Simulation summary

* δ-Pd2Al3 (P-3m1): r²SCAN c-axis resistivity scaling figure of merit (ρ0λ) 19.18 10⁻¹⁶ Ω m²